Q: What does PBEsol on HSE06 geometries give for a tungsten atom occupying an aluminum lattice site (W_Al) in wurtzite aluminum nitride (P6₃mc) (charge -1, spin 2, about Cs symmetry, nucleus: Al with 4 N at 1.85 to 1.91 Å, 2.92 Å from the atom with the most spin, mean of 2 alike) (remark: sensitive to the k-mesh)?
A: The ²⁷Al nuclear quadrupole coupling constant (NQCC) is -3.71 MHz and the spin density integrated over the atom's Voronoi cell is 0.105 electrons.